Calculated properties

r2SCAN run on low-density a-InGaZnO4 (ρ = 5.24 g/cm³), In atom (bonded to 4 O and 1 H; to 5 O without the defect; 2.09 Å from the defect) at an O vacancy holding one H (charge -1; as H on metal; the missing O was bonded to 1 In and 2 Zn; nearest metals In at 1.7 Å, Zn at 1.8 Å, Zn at 1.9 Å, Zn at 2.5 Å and Zn at 3.2 Å) (remark: not checked against measurements; a learned potential made the glass; metals trap two of the electrons, and in HSE06 such forms are almost never as stable as charge +1; without the cell's charged background, about 0.2 eV higher per unit of positive charge; with the core hole its sign may differ) finished: initial-state contribution to the In 1s binding energy shift from the average over In atoms in the defect-free film = 0.29 eV, initial-state chemical shift of the In 1s XPS binding energy from the same atom's defect-free value = 0.22 eV